According to LAK, a Zr-on-Sc substitution in B2 ScRu (Pm$\bar{3}$m) (substituted fraction x = 1/16) (remark: doubtful: it includes the strain energy of another functional's geometry) has a ΔE$_{sub}$ of -0.65 eV. At the r2SCAN+rVV10 level, a Mg-on-Sc substitution in Ru4 Sc1 Zr3 (R$\bar{3}$m) (substituted fraction x = 1/4) shows a ΔE$_{sub}$ of 1.19 eV.